Q: What does a mean-field microkinetic model on rev-vdW-DF2 (worse than guessing on published processes) give for thermal ALD of Ni on Ni(111) from Ni(tmeda)Cl2, then O2, then NH3 (doses: 10 Pa for 2 s then 100 Pa for 10 s then 100 Pa for 10 s, with 5 s purges, tmeda: tetramethylethylenediamine) (remark: this model missed its lab check; may miss an oxide, with no Hubbard U; the model has no sink for the precursor's carbon, so any that stays limits growth; saturation is unsure, as dense layers rebuild the surface; by-products leave only because the model's crowding weakens their binding; self-limited growth)?
A: The net Ni growth per cycle (300 °C) is 0.24 atoms/nm² and the net Ni growth per cycle (400 °C) is 1.1 atoms/nm².